formula  space group  case  method  remark  result
orthorhombic TiSi2 (titanium disilicide)  Fddd, orthorhombic  bound S–vacancy pair, with the vacancy on the Si site,, S coordinated by 5 Ti and 7 Si  r2SCAN  not checked against measurements  binding energy of interstitial sulfur to the vacancy excluding ZPE (positive for attraction) 4.94 eV; E_bind(S_i–vacancy) incl. ZPE (attraction positive) 4.94 eV
Si dangling bond with mixed back-bonding (two C, one N) near nitrided-SiO2-covered 4H-SiC(11-20)  -  0.6 Å into the 4H-SiC from interface 2, total charge 0, reaction: Si• + H2 → Si-H + H  HISS  one path at one site in one model; the end was held apart, and is no minimum; the same calculation in HSE06 missed its lab check  reaction energy 0.43 eV